## Sc/Ta co-substituted Pca2₁ HfO2 (Sc on 12.5% of cation sites, Ta on 12.5% of cation sites), σ = 0, single SQS configuration, Hf24Sc4Ta4O64
r2SCAN+rVV10 results
cell volume normalized per cation site: 32.71 Å^3
average anion off-centring along the polar direction, relative to the fluorite sites: 0.285 Å

## tetragonal (P42/nmc) Hf0.5Zr0.5O2 with Mo on 12.5% of the cation sites and compensating vacancies on 6.25% of the cation sites, stress-free, one quasi-random Zr14Hf12Mo4O64 cell
r2SCAN+rVV10 results
remark: the tetragonal cell is distorted, and is tetragonal only on average
cell volume normalized per cation site: 33.74 Å^3

## polar orthorhombic (Pca21) ZrO2 with Mg on 3.12% of the cation sites and compensating vacancies on 1.56% of the O sites, (001) film at -1% biaxial strain, one quasi-random Zr31MgO63 cell
r2SCAN+rVV10 results
cell volume normalized per cation site: 33.43 Å^3
average anion off-centring along the polar direction, relative to the fluorite sites: 0.282 Å
average biaxial film stress σf (compressive negative): -4.5 GPa

## Sc-substituted wurtzite AlN (50% of all cation sites) with substitution limited to every second c-plane cation layer, lowest unconstrained ferroelectric switching pathway identified for 48 f.u., Al24Sc24N48 supercell, zero external stress
r2SCAN+rVV10 results
transition-state cell volume normalised by the number of cation sites: 23.32 Å^3
c/a ratio at the saddle point: 1.239
calculated band gap (at the transition state): 2.23 eV